Calculations on Hf3P2S3 (space group P-62m) (+3.6% uniaxial strain along [11-20]) with r2SCAN+rVV10 yield a mean density of states in a window of roughly ±0.2 eV centred on E_F of 0.129 states/eV per atom. Calculations on CsCl-type FeCo with SCAN yield a mean density of states in a window of roughly ±0.2 eV centred on E_F of 0.370 states/eV per atom, a mean Fermi velocity ⟨v_F⟩ of 6.320 10⁵ m/s, a spin polarisation in the vicinity of the Fermi level of -28.61 % and a highest spin moment of any atom of 2.987 Bohr magnetons. Experiment gives it an ordered moment of 2.8 μB (for Fe, ordered alloy, approximate, neutron diffraction and magnetization). With PBEsol, we obtain for B82 Ni₂In (at 4 GPa) (remark: doubtful) a mean density of states in a window of roughly ±0.2 eV centred on E_F of 0.649 states/eV per atom. With r2SCAN, we obtain for monoclinic CuZr (space group Cm) (+2.4% uniaxial strain along [100], other dimensions held) a mean density of states in a window of roughly ±0.2 eV centred on E_F of 0.941 states/eV per atom. With SCAN, we obtain for PdAu (space group R-3m) a mean density of states in a window of roughly ±0.2 eV centred on E_F of 0.604 states/eV per atom and a mean Fermi velocity ⟨v_F⟩ of 5.405 10⁵ m/s. Calculations on hexagonal Ti₂GaSi (space group P6₃/mmc) with PBE yield a mean density of states in a window of roughly ±0.2 eV centred on E_F of 0.593 states/eV per atom. With r2SCAN, we obtain for orthorhombic CuGe₃Te₄ (space group Cmmm) (at 2 GPa) a mean density of states in a window of roughly ±0.2 eV centred on E_F of 0.371 states/eV per atom. Calculations on orthorhombic TiMoSi₄ (space group Amm2) (+3% biaxial strain in the (001) plane) with PBE yield a mean density of states in a window of roughly ±0.2 eV centred on E_F of 0.707 states/eV per atom, a total energy per atom referenced to zero strain of 15.54 meV per atom and an avg. in-plane stress (+ = tension) of 5.510 GPa. With PBEsol, we obtain for hexagonal HfWN₂ (space group P6̄m2) (-1.2% biaxial strain in the (0001) plane) a mean density of states in a window of roughly ±0.2 eV centred on E_F of 0.232 states/eV per atom and a mean Fermi velocity ⟨v_F⟩ of 2.865 10⁵ m/s. With PBEsol, we obtain for monoclinic CsBa (space group C2/m) (+1% uniaxial strain along [010], other dimensions held) a mean density of states in a window of roughly ±0.2 eV centred on E_F of 1.443 states/eV per atom, a total energy per atom referenced to zero strain of 0.089 meV per atom and a stress along the uniaxial loading direction (positive for tension) of 0.063 GPa. With LAK, we obtain for trigonal TaWS₃Se (space group P3m1) (+1% biaxial strain in the (0001) plane, other dimensions held) a mean density of states in a window of roughly ±0.2 eV centred on E_F of 0.389 states/eV per atom. With PBEsol, we obtain for orthorhombic Fe₃Co₃Pb₂C₂ (space group Pmmm) (+1.5% biaxial strain in the (100) plane) a mean density of states in a window of roughly ±0.2 eV centred on E_F of 0.942 states/eV per atom, a spin polarisation in the vicinity of the Fermi level of -18.49 %, a highest spin moment of any atom of 1.619 Bohr magnetons, a total energy per atom referenced to zero strain of 4.040 meV per atom and an avg. in-plane stress (+ = tension) of 4.549 GPa.